1. (110) ordered RuGe0.2Si0.8 surface (#123), slab thickness = 6.2 Å: AM05 (remark: doubtful: it includes the strain energy of another functional's geometry) surface formation energy 2.06 J/m^2
2. (100) Co4Cu surface (#87), slab thickness = 8.2 Å: MEAM (force field) surface formation energy 1.92 J/m^2
3. (010) RbAu2AsS4 surface (#23), slab thickness = 11.8 Å: GAM surface formation energy 0.09 J/m^2
4. (110) CoPtCu surface (#107), slab thickness = 11.3 Å: hybrid DFT (HSE06) (remark: doubtful: it includes the strain energy of another functional's geometry) surface formation energy 1.75 J/m^2
5. Bi2Sb2Te3 (R-3m), (11-20) surface, 4.4 Å film: MS-B86bl (remark: doubtful: it includes the strain energy of another functional's geometry) surface formation energy 0.21 J/m^2
6. (11-20) Mg2Pb3S4Se surface (#166), slab thickness = 8.0 Å: optPBE-vdW (remark: doubtful: it includes the strain energy of another functional's geometry) surface formation energy 0.41 J/m^2
7. (311) fcc silver surface, slab thickness = 7.3 Å: DFT (LDA) (remark: doubtful: it includes the strain energy of another functional's geometry) surface formation energy 1.31 J/m^2; vs experimental value: Ag (Fm-3m): mean surface energy 1.12 J/m² (solid at melting point)
8. (101) Ta4IrCo surface (#124), slab thickness = 9.8 Å: DFT (r2SCAN) surface formation energy 2.81 J/m^2
9. (110) NbNi2Al3 surface (#123), slab thickness = 4.0 Å: WC surface formation energy 2.03 J/m^2
10. (110) In3Se4 surface (#12), slab thickness = 11.4 Å: SCAN+rVV10 (remark: doubtful: it includes the strain energy of another functional's geometry) surface formation energy 0.34 J/m^2
11. (110) RbAuC2 surface (#123), slab thickness = 12.6 Å: HSE12+SOC (remark: doubtful: it includes the strain energy of another functional's geometry) surface formation energy 0.13 J/m^2
12. (110) Hf2Pt2AlSb surface (#122), slab thickness = 4.4 Å: vdW-DF-cx (remark: doubtful: it includes the strain energy of another functional's geometry) surface formation energy 2.05 J/m^2
13. (001) Ni8Te surface (#139), slab thickness = 5.4 Å: SevenNet-0 (machine-learned potential) surface formation energy 1.50 J/m^2
14. (001) W2Cr surface (#139), slab thickness = 13.7 Å: HSEsol (remark: doubtful: it includes the strain energy of another functional's geometry) surface formation energy 4.70 J/m^2
15. (10-10) YPt2Al surface (#194), slab thickness = 11.2 Å: DFT (r2SCAN) surface formation energy 1.94 J/m^2
16. (001) Au5In2 surface (#15), slab thickness = 15.0 Å: DFT-PBEsol surface formation energy 0.99 J/m^2
17. (100) β-silver gallium oxide surface, slab thickness = 13.6 Å: DFT (LDA) (remark: doubtful: it includes the strain energy of another functional's geometry) surface formation energy 1.13 J/m^2
18. (001) Sr3Pd2As3 surface (#63), slab thickness = 7.9 Å: MS1 (remark: doubtful: it includes the strain energy of another functional's geometry) surface formation energy 0.71 J/m^2
19. (11-20) La3BiS2 surface (#164), slab thickness = 8.6 Å: r2SCAN+SOC (remark: doubtful: it includes the strain energy of another functional's geometry) surface formation energy 0.94 J/m^2
20. (10-10) MgFe2 surface (#194), slab thickness = 4.1 Å: HSE12 (remark: doubtful: it includes the strain energy of another functional's geometry) surface formation energy 1.19 J/m^2
21. Y3Pd2 (P4/mbm), (100) surface, 7.7 Å film: r2SCAN+D3(BJ) surface formation energy 1.47 J/m^2
22. (001) VCr3 surface (#63), slab thickness = 8.1 Å: WC (remark: doubtful: it includes the strain energy of another functional's geometry) surface formation energy 3.41 J/m^2
23. (100) TaWMo surface (#42), slab thickness = 4.8 Å: EAM (force field) surface formation energy 2.62 J/m^2
24. (11-20) Y3C surface (#166), slab thickness = 5.3 Å: DFT (r2SCAN) surface formation energy 1.26 J/m^2